First-principles data

Q: What does PET-OMAD-S (machine-learned potential) give for tetragonal PbGe3 (I-42d)?
A: The volume is 26.9 Å³ per atom.

Task: estimate the DFT-r2SCAN result for orthorhombic K2AuBr3Cl (Amm2).
Answer: density 3.958 g/cm³, mean distance to the nearest neighbour 2.730 Å, lattice constant a 4.215 Å, lattice constant b 10.24 Å, lattice constant c 10.70 Å and mean distance from K to its 8 nearest neighbours 3.365 Å

Q: What does DFT (LDA) give for monoclinic Ca2Ga3Zn (Cm)?
A: The density of states within about 0.2 eV of the Fermi level is 0.323 states/eV per atom.

Task: estimate the DFT-PBEsol result for tetragonal NiSi (nickel monosilicide) (P4/nmm).
Answer: lowest optical phonon at the zone centre (negative if imaginary) 189.6 cm⁻¹

Task: estimate the DFT-PBEsol result for trigonal Zn3S2Se (P3m1) (+1.5% (0001) biaxial strain).
Answer: theoretical band gap 1.48 eV

Task: estimate the DFT (LDA) result for trigonal RhAg (P-3m1).
Answer: theoretical band gap 0.00 eV

Q: What does DFT-r2SCAN give for tetragonal Ba2MgAl7 (P-4m2) (cell parameters taken from Ba2ZnAl7)?
A: The resistivity from phonons at 300 K (in the basal plane) is 16.43 μΩ cm, the resistivity from phonons at 300 K (along c) is 106.7 μΩ cm, the electron-phonon coupling constant λ is 0.228 and the electrons' mean free path at 300 K is 14.59 nm.

Q: What does DFT-PBEsol give for SrH2PbO2BrCl (Cm) (+2% uniaxial strain along [100])?
A: The energy relative to the unstrained cell is 0.734 meV/atom and the uniaxial stress, positive in tension is 0.641 GPa.